{"compound": "CaSnCl₆", "space_group": "P312", "method": "DFT (PBEsol)", "E_f [eV per atom]": -1.5}
{"compound": "Hf₃Mn₂Pd", "space_group": "P4/mmm", "method": "r²SCAN+rVV10", "remark": "doubtful: it includes the strain energy of another functional's geometry", "E_f [eV per atom]": -0.3}
{"compound": "Cr2ZrTi2CP4", "space_group": "Imm2", "method": "DFT (PBEsol)", "E_f [eV per atom]": -0.6}
{"compound": "NaBaZnSb", "space_group": "F-43m", "method": "DFT-LDA", "E_f [eV per atom]": -0.4}
{"compound": "ordered AlP₀.₅Sb₀.₅", "space_group": "Pmc2₁", "method": "DFT (PBEsol)", "E_f [eV per atom]": -0.3}
{"compound": "Ge₁₃C", "space_group": "I4̄m2", "method": "DFT (PBEsol)", "E_f [eV per atom]": 0.2}
{"compound": "MgHgBeS₃", "space_group": "P3m1", "method": "DFT (PBEsol)", "E_f [eV per atom]": -0.8}
{"compound": "α-CF₄", "space_group": "C2/c", "method": "PET-MAD-S 1.6+D3(BJ) (machine-learned potential)", "E_f [eV per atom]": -2.0}
{"compound": "Pd₂BiSbAs₂", "space_group": "P2₁", "method": "DFT-LDA", "remark": "doubtful: it includes the strain energy of another functional's geometry", "E_f [eV per atom]": -0.3}
{"compound": "FeCoNi₄", "space_group": "P2₁/m", "method": "BEEF-vdW", "remark": "doubtful: it includes the strain energy of another functional's geometry", "E_f [eV per atom]": 0.0}
{"compound": "Y₃Rh₂NiIn₃", "space_group": "P6̄2m", "method": "r2SCAN meta-GGA", "E_f [eV per atom]": -0.8}
{"compound": "MgIn2SiO6", "space_group": "R-3", "method": "HSE06 hybrid DFT", "remark": "doubtful: it includes the strain energy of another functional's geometry", "E_f [eV per atom]": -2.2}